r2SCAN meta-GGA run on largely disordered Pb3Al gate electrode on zirconia (remark: a learned potential made the glass; this method failed its lab check) finished: effective workfunction Φ_eff = 3.873 eV